Relaxed structures from a DFT study of interstitial Be at the Sb core of the 90° Shockley partial in GaSb (F-43m)

They can include metastable forms and reference structures, such as a clean host or a free molecule. Learned potentials proposed many of the starting structures, and made any amorphous part.

The defect in the dipole's cell (BeGa288Sb288, charge +2), relaxed in r2SCAN:
577
Lattice="21.2393 -21.3152 0.0118 23.7565 21.3152 -0.032 0 0 17.3492" pbc="T T T"
Sb 22.122 -18.209 0.025
Ga 24.6 -17.316 0.021
Sb 24.48 -14.661 0.012
Sb 16.984 -14.624 0.018
Ga 19.489 -13.745 0.018
Ga 26.946 -13.737 0.003
Sb 11.88 -11.105 0.024
Sb 19.439 -11.083 0.012
Sb 26.897 -11.1 -0.003
Ga 21.945 -10.212 0.005
Sb 21.962 -7.552 0.004
Ga 31.871 -6.803 -0.004
Ga 24.465 -6.677 -0.004
Ga 9.305 -6.628 0.021
Ga 16.973 -6.645 0
Sb 31.882 -4.182 -0.006
Sb 9.213 -3.961 0.025
Sb 24.558 -4.016 -0.007
Sb 39.159 -4.028 0.033
Ga 27.069 -3.175 -0.009
Ga 4.15 -3.111 0.026
Ga 19.638 -3.107 -0.003
Sb 19.987 -0.456 -0.005
Sb 41.298 -0.449 0.026
Ga 1.24 0.449 0.045
Ga 38.774 0.47 0.04
Sb 30.489 3.019 0.003
Sb 22.85 3.11 -0.006
Sb 38.366 3.117 0.014
Sb 15.521 3.233 -0.001
Ga 25.374 4.014 -0.003
Ga 40.868 4.031 -0.003
Ga 17.996 4.062 -0.003
Sb 33.122 6.525 0.024
Sb 18.068 6.696 0.001
Sb 25.503 6.671 -0.003
Ga 28.027 7.544 -0.003
Ga 35.641 7.511 0.003
Ga 20.551 7.575 -0.006
Sb 20.572 10.224 0
Sb 28.068 10.208 -0.002
Ga 15.603 11.057 0.013
Ga 23.061 11.113 -0.006
Ga 30.59 11.08 0.012
Sb 15.567 13.697 0.043
Sb 23.02 13.771 -0.005
Sb 30.559 13.754 0
Ga 18.026 14.631 0.008
Ga 25.517 14.652 -0.006
Sb 25.406 17.312 -0.008
Ga 20.377 18.205 0.007
Ga 34.325 -3.269 0.077
Sb 3.779 -0.452 0.105
Ga 8.596 0.429 0.087
Ga 33.181 3.799 0.06
Sb 34.193 -0.617 0.185
Ga 29.704 0.459 0.262
Ga 14.941 0.674 0.332
Ga 12.653 0.661 1.343
Sb 13.22 -3.864 2.01
Sb 11.878 3.152 2.029
Sb 30.625 -11.102 2.141
Ga 13.168 -6.554 2.1
Ga 30.696 -3.232 2.139
Ga 15.844 -3.047 2.143
Ga 7.038 4.053 2.127
Ga 14.292 4.144 2.132
Ga 9.42 7.585 2.101
Sb 18.394 -18.183 2.197
Ga 20.884 -17.293 2.194
Sb 20.75 -14.64 2.186
Sb 28.188 -14.625 2.155
Ga 23.241 -13.763 2.178
Ga 15.708 -13.74 2.191
Sb 15.67 -11.068 2.178
Sb 23.185 -11.109 2.173
Ga 33.129 -10.289 2.156
Ga 10.626 -10.171 2.196
Ga 18.188 -10.186 2.184
Ga 25.672 -10.226 2.171
Sb 33.109 -7.665 2.156
Sb 25.679 -7.578 2.167
Sb 10.632 -7.472 2.185
Sb 18.208 -7.518 2.188
Ga 20.732 -6.652 2.177
Ga 28.172 -6.73 2.155
Ga 35.566 -6.74 2.22
Sb 28.228 -4.086 2.162
Sb 5.455 -3.976 2.203
Sb 20.844 -3.989 2.184
Ga 23.366 -3.098 2.169
Ga 37.936 -3.122 2.211
Ga 7.964 -3.03 2.235
Sb 31.224 -0.64 2.206
Sb 37.59 -0.47 2.241
Sb 16.396 -0.429 2.241
Sb 23.643 -0.441 2.171
Ga 18.885 0.453 2.197
Ga 26.16 0.479 2.151
Ga 42.534 0.482 2.163
Sb 4.599 3.098 2.18
Sb 19.148 3.108 2.168
Sb 26.628 3.111 2.156
Ga 21.642 4.008 2.167
Ga 29.208 3.98 2.173
Ga 37.061 3.989 2.193
Sb 29.302 6.649 2.157
Sb 21.764 6.666 2.164
Sb 36.952 6.655 2.173
Sb 14.352 6.756 2.166
Ga 31.864 7.47 2.192
Ga 16.846 7.568 2.169
Ga 24.263 7.565 2.164
Sb 16.848 10.204 2.177
Sb 24.305 10.225 2.165
Sb 31.879 10.173 2.174
Ga 19.327 11.1 2.166
Ga 26.813 11.11 2.165
Sb 19.282 13.75 2.167
Sb 26.788 13.775 2.166
Ga 21.761 14.645 2.165
Ga 29.299 14.67 2.171
Sb 21.645 17.301 2.162
Ga 24.122 18.193 2.158
Sb 23.791 20.855 2.167
Sb 35.511 -4.097 2.267
Ga 5.083 0.454 2.259
Sb 34.548 3.003 2.257
Sb 7.671 -0.366 2.42
Ga 35.013 0.372 2.494
Sb 12.664 -0.38 3.875
Ga 12.067 -2.978 4.23
Ga 29.841 0.477 4.211
Ga 10.678 4.101 4.23
Sb 24.479 -14.658 4.349
Ga 26.959 -13.773 4.34
Sb 19.45 -11.085 4.348
Sb 26.9 -11.127 4.335
Ga 29.384 -10.263 4.317
Ga 14.394 -10.156 4.338
Ga 21.954 -10.211 4.343
Sb 21.977 -7.551 4.34
Sb 29.372 -7.632 4.323
Sb 14.404 -7.463 4.309
Ga 31.871 -6.85 4.321
Ga 24.477 -6.662 4.335
Sb 31.858 -4.239 4.291
Sb 24.584 -4.003 4.332
Sb 39.2 -4.038 4.346
Ga 27.087 -3.123 4.327
Sb 27.364 -0.466 4.286
Sb 41.381 -0.443 4.341
Ga 1.252 0.458 4.349
Ga 38.888 0.493 4.303
Sb 15.441 3.103 4.278
Sb 22.862 3.112 4.334
Sb 30.485 3.061 4.323
Sb 8.206 3.22 4.329
Ga 17.925 3.989 4.33
Ga 25.389 4.015 4.326
Ga 40.885 4.037 4.34
Sb 18.038 6.645 4.334
Sb 10.656 6.731 4.256
Sb 25.516 6.677 4.327
Ga 20.526 7.542 4.331
Ga 35.644 7.514 4.344
Ga 13.132 7.597 4.334
Ga 28.043 7.558 4.326
Sb 13.118 10.22 4.334
Sb 20.558 10.197 4.33
Sb 28.092 10.231 4.328
Ga 15.611 11.068 4.342
Ga 23.048 11.097 4.334
Ga 30.62 11.125 4.331
Sb 23.009 13.755 4.333
Sb 30.623 13.818 4.33
Ga 18.046 14.626 4.337
Ga 25.504 14.639 4.332
Sb 25.385 17.298 4.33
Ga 20.412 18.205 4.334
Sb 22.13 -18.203 4.365
Ga 24.609 -17.308 4.36
Sb 16.997 -14.623 4.358
Ga 19.5 -13.744 4.356
Sb 11.883 -11.104 4.363
Ga 16.948 -6.607 4.356
Ga 9.386 -6.509 4.362
Sb 17.032 -3.933 4.365
Sb 9.407 -3.796 4.365
Ga 4.119 -3.123 4.36
Ga 19.6 -3.084 4.35
Sb 3.761 -0.462 4.364
Sb 19.949 -0.433 4.428
Ga 15.148 0.431 4.393
Ga 22.483 0.466 4.377
Sb 38.388 3.122 4.356
Ga 33.16 3.811 4.406
Sb 33.127 6.532 4.372
Sb 15.583 13.704 4.357
Ga 34.273 -3.276 4.461
Ga 8.784 0.653 4.687
Sb 33.898 -0.668 4.804
Ga 11.067 0.643 5.699
Sb 31.202 -0.618 6.195
Ga 30.756 -3.217 6.434
Sb 11.827 3.133 6.377
Ga 9.43 7.572 6.443
Sb 18.391 -18.193 6.545
Ga 20.882 -17.297 6.54
Sb 20.751 -14.641 6.529
Sb 28.187 -14.616 6.525
Ga 23.245 -13.762 6.522
Ga 15.709 -13.74 6.52
Sb 15.672 -11.069 6.503
Sb 23.191 -11.103 6.515
Sb 30.63 -11.107 6.483
Ga 33.117 -10.25 6.512
Ga 10.624 -10.17 6.527
Ga 18.191 -10.194 6.513
Ga 25.681 -10.215 6.501
Sb 25.695 -7.563 6.502
Sb 33.108 -7.624 6.512
Sb 10.63 -7.475 6.529
Sb 18.219 -7.53 6.506
Ga 35.593 -6.78 6.547
Ga 20.74 -6.656 6.506
Ga 28.19 -6.699 6.49
Ga 13.162 -6.555 6.498
Sb 28.265 -4.051 6.491
Sb 5.429 -4.009 6.519
Sb 20.86 -3.996 6.502
Sb 13.208 -3.862 6.485
Ga 7.926 -3.055 6.514
Ga 23.383 -3.099 6.501
Ga 37.966 -3.147 6.503
Sb 37.747 -0.48 6.451
Sb 23.731 -0.45 6.506
Ga 26.24 0.479 6.479
Ga 42.579 0.474 6.505
Sb 4.597 3.113 6.52
Sb 19.124 3.099 6.506
Sb 26.632 3.118 6.488
Ga 14.31 4.004 6.463
Ga 21.633 3.997 6.498
Ga 29.195 3.99 6.476
Ga 37.062 3.984 6.533
Ga 7.049 4.064 6.526
Sb 14.333 6.654 6.481
Sb 21.758 6.659 6.501
Sb 29.296 6.656 6.492
Sb 36.959 6.653 6.511
Ga 16.817 7.538 6.497
Ga 31.843 7.509 6.507
Ga 24.263 7.551 6.497
Sb 16.838 10.183 6.506
Sb 24.302 10.212 6.5
Sb 31.87 10.199 6.502
Ga 19.323 11.074 6.497
Ga 26.81 11.091 6.498
Sb 19.29 13.723 6.493
Sb 26.777 13.756 6.498
Ga 21.765 14.642 6.503
Ga 29.286 14.642 6.493
Sb 21.657 17.3 6.502
Ga 24.135 18.2 6.507
Sb 23.857 20.869 6.517
Sb 35.558 -4.15 6.577
Ga 15.798 -3.007 6.557
Sb 7.338 -0.438 6.621
Ga 4.86 0.452 6.569
Ga 18.656 0.458 6.591
Sb 34.553 3.01 6.608
Sb 16.059 -0.346 6.74
Ga 35.262 0.414 6.804
Sb 11.059 -0.416 8.213
Ga 30.093 0.435 8.486
Ga 29.41 -10.209 8.65
Sb 14.438 -7.513 8.644
Ga 11.712 -3.01 8.559
Sb 27.513 -0.457 8.582
Ga 38.901 0.423 8.619
Sb 30.479 3.074 8.622
Ga 10.692 4.081 8.56
Sb 10.646 6.708 8.61
Ga 13.133 7.552 8.644
Sb 13.123 10.179 8.647
Sb 22.136 -18.205 8.709
Ga 24.611 -17.307 8.701
Sb 16.977 -14.634 8.695
Sb 24.492 -14.649 8.69
Ga 19.485 -13.747 8.696
Ga 26.958 -13.717 8.68
Sb 11.881 -11.099 8.699
Sb 19.441 -11.084 8.688
Sb 26.918 -11.075 8.673
Ga 14.402 -10.192 8.674
Ga 21.948 -10.205 8.681
Sb 29.422 -7.563 8.658
Sb 21.974 -7.543 8.68
Ga 24.48 -6.657 8.671
Ga 31.911 -6.694 8.667
Ga 9.302 -6.625 8.696
Ga 16.973 -6.644 8.678
Sb 39.201 -4.09 8.653
Sb 9.209 -3.958 8.701
Sb 17.093 -3.981 8.671
Sb 24.598 -3.995 8.668
Sb 31.954 -4.04 8.652
Ga 4.153 -3.116 8.707
Ga 19.641 -3.103 8.676
Ga 27.108 -3.098 8.653
Sb 20.006 -0.454 8.675
Sb 41.395 -0.462 8.668
Ga 1.272 0.454 8.75
Ga 22.523 0.464 8.661
Sb 8.27 3.105 8.665
Sb 22.861 3.112 8.667
Sb 38.365 3.058 8.693
Sb 15.522 3.231 8.674
Ga 33.087 3.895 8.697
Ga 25.39 4.008 8.659
Ga 40.857 4.022 8.683
Ga 17.995 4.068 8.67
Sb 33.109 6.589 8.676
Sb 18.067 6.702 8.67
Sb 25.508 6.667 8.668
Ga 28.034 7.536 8.667
Ga 35.634 7.521 8.67
Ga 20.552 7.577 8.669
Sb 20.572 10.225 8.673
Sb 28.068 10.203 8.671
Ga 15.609 11.045 8.678
Ga 23.064 11.11 8.671
Ga 30.589 11.08 8.675
Sb 15.581 13.679 8.703
Sb 23.022 13.766 8.673
Sb 30.557 13.755 8.671
Ga 18.051 14.584 8.659
Ga 25.52 14.646 8.674
Sb 25.41 17.306 8.674
Ga 20.402 18.186 8.669
Ga 34.459 -3.269 8.802
Sb 3.799 -0.454 8.797
Ga 8.591 0.428 8.765
Ga 14.938 0.673 9.008
Sb 34.994 -0.693 9.262
Ga 12.651 0.66 10.018
Sb 37.582 -0.652 10.641
Sb 13.22 -3.862 10.684
Sb 11.877 3.15 10.703
Sb 28.189 -14.624 10.83
Sb 23.196 -11.098 10.846
Sb 30.622 -11.103 10.814
Ga 33.122 -10.29 10.821
Ga 25.685 -10.204 10.844
Sb 33.104 -7.665 10.815
Sb 25.705 -7.551 10.838
Ga 20.729 -6.656 10.849
Ga 28.199 -6.675 10.823
Ga 13.167 -6.552 10.774
Sb 28.293 -4.017 10.82
Ga 37.998 -3.263 10.84
Ga 30.789 -3.154 10.831
Ga 23.38 -3.091 10.834
Ga 15.844 -3.045 10.817
Sb 31.059 -0.49 10.755
Sb 23.726 -0.441 10.829
Ga 26.282 0.461 10.777
Ga 42.523 0.471 10.85
Sb 19.152 3.113 10.84
Sb 26.642 3.106 10.822
Ga 36.943 3.857 10.839
Ga 21.65 4.011 10.838
Ga 29.213 3.96 10.82
Ga 7.04 4.053 10.803
Ga 14.292 4.142 10.805
Sb 29.305 6.635 10.831
Sb 36.889 6.567 10.834
Sb 21.765 6.67 10.841
Sb 14.353 6.753 10.838
Ga 9.419 7.584 10.774
Ga 16.848 7.566 10.842
Ga 24.269 7.561 10.838
Sb 24.306 10.222 10.844
Sb 31.872 10.192 10.846
Ga 19.328 11.096 10.844
Ga 26.817 11.099 10.845
Sb 19.282 13.744 10.847
Sb 26.788 13.766 10.847
Ga 21.761 14.638 10.843
Ga 29.299 14.662 10.849
Sb 21.643 17.292 10.84
Ga 24.119 18.19 10.838
Sb 18.397 -18.193 10.871
Ga 20.886 -17.292 10.872
Sb 20.752 -14.639 10.86
Ga 15.659 -13.793 10.861
Ga 23.245 -13.755 10.853
Sb 15.649 -11.104 10.851
Ga 10.624 -10.166 10.868
Ga 18.17 -10.207 10.858
Sb 10.631 -7.468 10.859
Sb 18.204 -7.532 10.862
Ga 35.587 -6.842 10.912
Sb 5.454 -3.983 10.884
Sb 20.854 -3.99 10.855
Ga 7.962 -3.033 10.914
Sb 16.399 -0.427 10.914
Ga 5.088 0.452 10.95
Ga 18.889 0.457 10.867
Sb 34.292 3.001 10.916
Sb 4.603 3.097 10.859
Ga 31.849 7.498 10.857
Sb 16.85 10.199 10.85
Sb 23.785 20.852 10.856
Sb 35.567 -4.221 10.97
Sb 7.673 -0.368 11.103
Ga 33.523 0.436 11.122
Sb 12.664 -0.38 12.548
Ga 12.067 -2.979 12.905
Ga 38.66 0.45 12.936
Ga 29.891 0.471 12.929
Ga 10.678 4.097 12.903
Sb 10.655 6.726 12.928
Sb 22.132 -18.207 13.039
Ga 24.609 -17.308 13.035
Sb 24.479 -14.658 13.022
Sb 16.971 -14.649 13.025
Ga 19.481 -13.76 13.025
Ga 26.958 -13.773 13.013
Sb 11.882 -11.105 13.03
Sb 19.441 -11.098 13.02
Sb 26.899 -11.126 13.007
Ga 29.381 -10.26 12.989
Ga 14.391 -10.158 13.007
Ga 21.948 -10.216 13.014
Sb 21.977 -7.555 13.01
Sb 29.367 -7.626 12.992
Sb 14.404 -7.465 12.98
Ga 31.868 -6.862 12.984
Ga 24.478 -6.66 13.003
Ga 16.947 -6.608 13.026
Ga 9.386 -6.511 13.038
Sb 31.874 -4.246 12.967
Sb 39.192 -4.059 13.048
Sb 24.593 -4.001 12.997
Sb 17.034 -3.934 13.035
Sb 9.408 -3.799 13.041
Ga 4.114 -3.126 13.04
Ga 19.602 -3.082 13.016
Ga 27.098 -3.116 12.986
Sb 3.747 -0.465 13.048
Sb 27.402 -0.46 12.986
Sb 41.232 -0.463 12.953
Ga 1.231 0.452 13.04
Ga 22.51 0.461 13.021
Sb 15.441 3.104 12.951
Sb 22.869 3.11 13.005
Sb 30.454 3.076 13.024
Sb 38.328 3.096 12.998
Sb 8.208 3.217 13.004
Ga 17.926 3.992 13.002
Ga 25.399 4.009 12.992
Ga 40.85 4.006 12.993
Sb 18.037 6.647 13.011
Sb 25.522 6.671 13.003
Ga 20.525 7.547 13.008
Ga 28.055 7.536 13.009
Ga 35.636 7.512 13.008
Ga 13.13 7.591 13.004
Sb 13.115 10.213 12.999
Sb 20.554 10.204 13.014
Sb 28.096 10.214 13.01
Ga 15.615 11.033 13.029
Ga 23.046 11.097 13.012
Ga 30.619 11.119 13.016
Sb 23.003 13.756 13.016
Sb 30.623 13.812 13.01
Ga 18.041 14.608 13.024
Ga 25.5 14.637 13.01
Sb 25.377 17.297 13.011
Ga 20.395 18.199 13.005
Ga 34.303 -3.329 13.114
Sb 19.966 -0.433 13.088
Ga 15.147 0.433 13.064
Ga 33.077 3.91 13.09
Sb 33.1 6.596 13.058
Sb 15.591 13.659 13.06
Ga 8.789 0.651 13.365
Sb 33.849 -0.731 13.496
Ga 11.071 0.644 14.375
Sb 31.272 -0.699 14.902
Ga 30.752 -3.305 15.137
Ga 26.203 0.497 15.123
Sb 11.829 3.134 15.052
Ga 14.311 4.006 15.136
Ga 9.427 7.565 15.114
Sb 18.369 -18.198 15.201
Ga 20.867 -17.308 15.202
Sb 20.74 -14.65 15.197
Sb 28.184 -14.62 15.197
Ga 23.235 -13.77 15.192
Ga 15.71 -13.737 15.193
Sb 15.672 -11.068 15.173
Sb 23.183 -11.111 15.186
Sb 30.624 -11.116 15.153
Ga 33.115 -10.269 15.178
Ga 10.625 -10.177 15.201
Ga 18.191 -10.195 15.185
Ga 25.673 -10.223 15.173
Sb 25.684 -7.571 15.173
Sb 33.097 -7.648 15.178
Sb 10.631 -7.48 15.202
Sb 18.218 -7.532 15.177
Ga 35.579 -6.797 15.228
Ga 20.738 -6.659 15.176
Ga 28.178 -6.711 15.164
Ga 13.163 -6.556 15.17
Sb 28.244 -4.06 15.16
Sb 5.429 -4.011 15.194
Sb 20.855 -3.998 15.17
Sb 13.209 -3.863 15.157
Ga 37.932 -3.16 15.203
Ga 7.926 -3.057 15.189
Ga 23.377 -3.106 15.163
Ga 15.799 -3.007 15.227
Sb 23.71 -0.454 15.176
Sb 37.677 -0.495 15.186
Ga 4.862 0.45 15.24
Ga 42.442 0.455 15.161
Sb 34.548 3.044 15.216
Sb 4.598 3.11 15.193
Sb 19.124 3.098 15.178
Sb 26.619 3.124 15.181
Ga 21.634 3.995 15.167
Ga 29.189 3.96 15.188
Ga 37.056 4.004 15.194
Ga 7.048 4.061 15.199
Sb 29.299 6.634 15.194
Sb 14.332 6.655 15.156
Sb 21.758 6.657 15.174
Sb 36.957 6.667 15.177
Ga 16.818 7.531 15.18
Ga 24.262 7.548 15.17
Ga 31.841 7.504 15.221
Sb 16.839 10.175 15.198
Sb 24.302 10.21 15.175
Sb 31.869 10.195 15.196
Ga 19.316 11.086 15.184
Ga 26.811 11.09 15.172
Sb 19.275 13.74 15.195
Sb 26.777 13.754 15.173
Ga 29.286 14.64 15.171
Ga 21.751 14.652 15.182
Sb 21.634 17.313 15.186
Ga 24.115 18.205 15.181
Sb 23.767 20.866 15.177
Sb 35.529 -4.167 15.267
Sb 7.34 -0.44 15.295
Ga 18.658 0.457 15.25
Sb 16.06 -0.346 15.408
Ga 35.233 0.463 15.371
Sb 11.063 -0.416 16.887
Ga 11.714 -3.011 17.232
Be 31.92 -0.16 17.193
Ga 10.693 4.083 17.235
Ga 29.388 -10.25 17.322
Ga 14.403 -10.194 17.346
Sb 29.379 -7.616 17.331
Sb 14.436 -7.515 17.317
Sb 17.09 -3.982 17.344
Sb 27.302 -0.508 17.302
Ga 22.494 0.466 17.325
Sb 8.271 3.106 17.339
Sb 10.646 6.71 17.284
Ga 13.133 7.554 17.32
Sb 13.12 10.182 17.324
